| formula | space group | case | method | remark | result |
|---|---|---|---|---|---|
| Mo5Al3 intermetallic | I4/mcm, no. 140 | - | r2SCAN | - | DOS near EF (about ±0.4 eV) 0.569 states/eV per atom |
| TiRh2Ni intermetallic | P4/mmm, no. 123 | neutral missing Ni atom (v_Ni), 32-atom supercell, elemental reference states | r2SCAN | - | E_form 2.26 eV |
| (001) FeNaGe2O6 pyroxene surface | - | film thickness 7.9 Å | WC | not the ground state | WF 6.13 eV |
| MgYNiCu intermetallic | F-43m, no. 216 | neutral missing Ni atom (v_Ni), 32-atom host supercell | PBEsol | - | DOS near EF (about ±0.4 eV) 0.661 states/eV per atom |
| (001) Al2Ge2O7 surface | C2/c, no. 15 | film thickness 9.1 Å | SCAN | doubtful: it includes the strain energy of another functional's geometry | specific surface energy 1.39 J m⁻² |
| Mn3Fe3Ni4 intermetallic | P4/mmm, no. 123 | - | PET-OMat-S (machine-learned potential) | - | ΔEf -0.02 eV atom⁻¹ |
| potassium silver chloride (K4AgCl5) | I4, no. 79 | (110) surface, film thickness 13.5 Å | PET-OMAD-S (machine-learned potential) | - | specific surface energy 0.21 J m⁻² |
| Y3Cu3AlIn2 intermetallic | Amm2, no. 38 | - | PBEsol | - | DOS near EF (about ±0.4 eV) 0.517 states/eV per atom |